- CdHg2STe2 (P3m1, #156), (11-20) surface plane, 6.8 Å film: DFT (PBE) conduction band minimum below the vacuum level 4.20 eV
- rhombohedral CsGeBr3 (R3m), (11-20) surface, 16.0 Å film: DFT (PBE) conduction band minimum below the vacuum level 3.53 eV
- scheelite-type YAsO4 (I41/a), (001) surface, 8.4 Å film: r2SCAN meta-GGA conduction band minimum below the vacuum level 3.16 eV
- ordered Sc0.75Al0.25N (C2/m, #12), (010) surface plane, 6.2 Å film: DFT (PBEsol) conduction band minimum below the vacuum level 2.56 eV
- gray As (R-3m), sheet, 1 layer: HSE06 hybrid DFT conduction band minimum below the vacuum level 3.49 eV
- TaNbAsP (Imm2, #44), (010) surface plane, 3.4 Å film: rev-vdW-DF2 conduction band minimum below the vacuum level 5.03 eV
- 1T-tin(IV) selenide, nanosheet, 2 layers: PBE+D3(BJ) conduction band minimum below the vacuum level 5.28 eV; vs observed: SnSe2 (P-3m1): electron affinity = 5.18 eV (n-type)
- arsenic(III) selenide (R-3m, #166), nanosheet, 2 layers: PBE+D3 conduction band minimum below the vacuum level 4.74 eV
- Sc2F3Br3, Se_{Br} in a sheet, 1 in 12: WC (remark: doubtful) conduction band minimum below the vacuum level 5.29 eV
- ordered GeS0.5Se0.5 (P21/m, #11), nanosheet, 2 layers: rev-vdW-DF2 conduction band minimum below the vacuum level 3.67 eV
- W2MoS6 (Cm), sheet, 2 layers: rev-vdW-DF2 (remark: doubtful) conduction band minimum below the vacuum level 4.14 eV
- zinc-blende aluminium nitride, (110) surface plane, 6.2 Å film: PBE+D3 conduction band minimum below the vacuum level 3.24 eV; vs observed: AlN (P63mc): electron affinity = 1.9 eV
- Pb5S3SeTe (R3m), (11-20) surface, 8.6 Å film: HSEsol conduction band minimum below the vacuum level 3.34 eV
- Ruddlesden-Popper Ba2PbO4 (I4/mmm), (001) surface, 19.9 Å film: PBE+D3 conduction band minimum below the vacuum level 2.57 eV
- wurtzite magnesium telluride, (11-20) surface plane, 6.8 Å film: DFT-LDA conduction band minimum below the vacuum level 3.49 eV
- Sb2Se2Te (R3m, #160), nanosheet, 1 layer: PBE+D3(BJ) (remark: doubtful) conduction band minimum below the vacuum level 4.15 eV
- tetradymite-type Sb2SeTe2 (R-3m), sheet, 1 layer: HSE06 hybrid DFT conduction band minimum below the vacuum level 4.14 eV
- In4AlP3Sb2 (R3m), (11-20) surface, 6.4 Å film: DFT-LDA conduction band minimum below the vacuum level 4.83 eV
- AgInAsI (R3m, #160), (11-20) surface plane, 4.3 Å film: DFT (PBE) conduction band minimum below the vacuum level 3.41 eV
- Sb8Se6TeS5, nanosheet: HSE06 hybrid DFT conduction band minimum below the vacuum level 4.25 eV
- α-HGaO2 (Pnma), (010) surface, 4.5 Å film: revTPSS conduction band minimum below the vacuum level 5.44 eV
- In2GaN3 (Cmc21), (100) surface, 15.6 Å film: DFT (PBEsol) conduction band minimum below the vacuum level 4.86 eV
- MnBi2Te4 (R-3m), sheet, 1 layer: PBE+D3(BJ) conduction band minimum below the vacuum level 4.07 eV
- ordered Ga0.5Al0.5N (P3m1, #156), (11-20) surface plane, 7.9 Å film: DFT (PBE) conduction band minimum below the vacuum level 3.66 eV
- SnPtS4 (P2/m, #10), nanosheet, 2 layers: DFT (PBEsol) conduction band minimum below the vacuum level 4.94 eV
- β-TaNO (P21/c, #14), (001) surface plane, 7.7 Å film: HSE06@PBE conduction band minimum below the vacuum level 4.35 eV
- ordered Sb2Se1.5Te1.5 (C2/m, #12), nanosheet, 1 layer: SCAN conduction band minimum below the vacuum level 4.60 eV
- InGaSSe (R3m, #160), nanosheet, 1 layer: PBE+D3(BJ) conduction band minimum below the vacuum level 4.50 eV
- AgAlSSe (Cc, #9), (010) surface plane, 12.5 Å film: DFT (PBE) conduction band minimum below the vacuum level 4.08 eV
- GaAlInP3 (P3m1, #156), (11-20) surface plane, 5.9 Å film: DFT (PBE) conduction band minimum below the vacuum level 4.88 eV
- K2PtC2 (P-3m1), (11-20) surface, 10.2 Å film: DFT-LDA conduction band minimum below the vacuum level 2.00 eV
- rutile ZnF2 (P42/mnm), (001) surface, 4.7 Å film: r2SCAN meta-GGA conduction band minimum below the vacuum level 3.47 eV